Simulation summary

clean Cu(111), ordered monolayer of the thiol C2H6S (R-SH → RS* + ½ H2, R = ethyl) by rev-vdW-DF2 (remark: this kind of calculation missed its lab check; without the metal adatoms that real thiolates bind) → surface density that minimises the energy per adsorbed molecule (3.64, 4.55 and 5.21 compared) 4.55 molecules/nm²
hydroxylated α-quartz SiO$_2$(0001) (9.7 geminal silanols/nm²), ordered monolayer of the aminosilane C15H35NSi (O-H* + R-SiMe2(NMe2) → O-SiMe2R* + HNMe2, R = undecyl) by optB88-vdW on rev-vdW-DF2 geometries (remark: this kind of calculation missed its lab check) → surface density that minimises the energy per adsorbed molecule (1.95, 2.44 and 3.25 compared) 1.95 molecules/nm²
clean monoclinic WO$_3$(001), ordered monolayer of the sulfonic acid C10H5F17O3S (R-SO3H → RSO3* + H*, R = 1H,1H,2H,2H-perfluorodecyl, H* on a surface anion) by r2SCAN+rVV10 on rev-vdW-DF2 geometries (remark: this kind of calculation missed its lab check; at one density or more, protons moved, so the layer isn't quite the equation's product) → optimal packing density in terms of energy per molecule, comparing 1.84 and 3.69 3.69 molecules/nm²
bare wurtzite ZnO(10-10), ordered monolayer of the phosphonic acid C7H9O3P (R-PO(OH)2 → RPO3H* + H*, R = benzyl, H* on a surface anion) by r2SCAN+rVV10 on rev-vdW-DF2 geometries (remark: this kind of calculation missed its lab check; at one density or more, protons moved, so the layer isn't quite the equation's product) → surface density that minimises the energy per adsorbed molecule (2.39, 2.98 and 3.98 compared) 2.39 molecules/nm²
clean TiO$_2$ anatase (101), ordered monolayer of the sulfonic acid C8H18O3S (R-SO3H → RSO3* + H*, R = octyl, H* on a surface anion) by r2SCAN+rVV10 on rev-vdW-DF2 geometries (remark: this kind of calculation missed its lab check) → surface density that minimises the energy per adsorbed molecule (2.58, 3.45 and 5.17 compared) 2.58 molecules/nm²
bare Mo(110), ordered monolayer of the thiol C18H38S (R-SH → RS* + ½ H2, R = octadecyl) by rev-vdW-DF2 (remark: this kind of calculation missed its lab check) → surface density that minimises the energy per adsorbed molecule (3.58, 4.09 and 4.77 compared) 3.58 molecules/nm²
clean monoclinic HfO$_2$(001), ordered monolayer of the carboxylic acid C3H6O2 (R-COOH → RCOO* + H*, R = ethyl, H* on a surface anion) by optB88-vdW on rev-vdW-DF2 geometries (remark: this kind of calculation missed its lab check; at one density or more, includes a rearrangement of the surface) → optimal packing density in terms of energy per molecule, comparing 2.53 and 3.79 2.53 molecules/nm²
bare Cu$_2$O(111) surface, ordered monolayer of the carboxylic acid C13H26O2 (R-COOH → RCOO* + H*, R = dodecyl, H* on a surface anion) by r2SCAN+rVV10 on rev-vdW-DF2 geometries (remark: this kind of calculation missed its lab check; a non-stoichiometric surface may be more stable; at one density or more, not every molecule is bonded to the surface; at one density or more, protons moved, so the layer isn't quite the equation's product; at one density or more, includes a rearrangement of the surface) → optimal packing density in terms of energy per molecule, comparing 3.23 and 4.84 3.23 molecules/nm²